crystal, symmetry, system, functional, remark, result
cerium disulfide, P4/nmm, "substitutional iodine impurity at the sulfur site (8-fold site), 1/16 substitution", PBEsol, "doubtful: the cells may be in different spin or electronic states, so their differences needn't come from the stated change", net spin magnetization integrated over the cell 2.211 μ_B
Al5GaP6, R3, "substitutional lead impurity at the aluminum site (site 2 of 3), 1/20 substitution", rMGGAC, -, net spin magnetization integrated over the cell 0.998 μ_B; maximum local spin moment 0.136 μ_B